Computed values

ωB97M-V//ωB97X-D3(BJ) gives gaseous MoCp(NO) (name: (cyclopentadienyl)(nitrosyl)molybdenum) (remark: a ground state's spin is unsure; spin-contaminated) a molybdenum 4d content of the orbital vacated by vertical electron removal of 41 %, a carbon 2p content of the orbital vacated by vertical electron removal of 24 %, an oxygen 2p content of the orbital vacated by vertical electron removal of 18 %, a nitrogen 2p content of the orbital vacated by vertical electron removal of 12 %, an ionized-orbital character not attributable to occupied free-atom shells (vertical ionization) of 4 % and an RMS radius of the vertically ionized orbital of 2.0 angstrom.
ωB97M-V//ωB97X-D3(BJ) predicts that gaseous Mo(CO)4(SMe2) (name: tetracarbonyl(dimethyl sulfide)molybdenum) has a molybdenum 4d content of the orbital vacated by vertical electron removal of 66 %, an oxygen 2p content of the orbital vacated by vertical electron removal of 18 %, a carbon 2p content of the orbital vacated by vertical electron removal of 12 % and an RMS radius of the vertically ionized orbital of 1.8 angstrom.
ωB97M-V//ωB97X-D3(BJ) gives gaseous MoBr2(CO) (name: dibromo(carbonyl)molybdenum) a molybdenum 4d content of the orbital vacated by vertical electron removal of 60 %, a bromine 4p content of the orbital vacated by vertical electron removal of 38 % and an RMS radius of the vertically ionized orbital of 1.9 angstrom.
ωB97M-V//ωB97X-D3(BJ) gives gaseous MoCp2(OH)2 (name: bis(cyclopentadienyl)dihydroxomolybdenum) a molybdenum 4d content of the orbital vacated by vertical electron removal of 75 %, a carbon 2p content of the orbital vacated by vertical electron removal of 15 %, an oxygen 2p content of the orbital vacated by vertical electron removal of 5 % and an RMS radius of the vertically ionized orbital of 1.5 angstrom.
ωB97M-V//ωB97X-D3(BJ) gives gaseous MoO2I (name: iododioxomolybdenum) a molybdenum 4d content of the orbital vacated by vertical electron removal of 58 %, an oxygen 2p content of the orbital vacated by vertical electron removal of 19 %, a molybdenum 5s content of the orbital vacated by vertical electron removal of 14 %, an ionized-orbital character not attributable to occupied free-atom shells (vertical ionization) of 5 % and an RMS radius of the vertically ionized orbital of 1.5 angstrom.
ωB97M-V//ωB97X-D3(BJ) predicts that gaseous Mo(PF3)4 (name: tetrakis(trifluorophosphine)molybdenum) has a molybdenum 4d content of the orbital vacated by vertical electron removal of 76 %, a phosphorus 3p content of the orbital vacated by vertical electron removal of 10 %, a fluorine 2p content of the orbital vacated by vertical electron removal of 8 %, an ionized-orbital character not attributable to occupied free-atom shells (vertical ionization) of 5 % and an RMS radius of the vertically ionized orbital of 1.6 angstrom.
ωB97M-V//ωB97X-D3(BJ) predicts that gaseous Mo(CO)4(OH2) (name: aquatetracarbonylmolybdenum) has a molybdenum 4d content of the orbital vacated by vertical electron removal of 63 %, an oxygen 2p content of the orbital vacated by vertical electron removal of 21 %, a carbon 2p content of the orbital vacated by vertical electron removal of 12 % and an RMS radius of the vertically ionized orbital of 1.7 angstrom.
ωB97M-V//ωB97X-D3(BJ) predicts that gaseous MoBr3 (name: molybdenum tribromide) has a molybdenum 4d content of the orbital vacated by vertical electron removal of 66 %, a bromine 4p content of the orbital vacated by vertical electron removal of 32 % and an RMS radius of the vertically ionized orbital of 1.7 angstrom.